We ran r²SCAN on LaCeAu2Sb2Bi2 (space group #25) ((1,1) superlattice) and found that its net moment is 0.10 μB/atom.

We ran PET-OMat-S (machine-learned potential) on ordered NbTiMo0.5W0.5Co (space group #99) ((1,1) superlattice) and found that its bulk modulus is 181 GPa.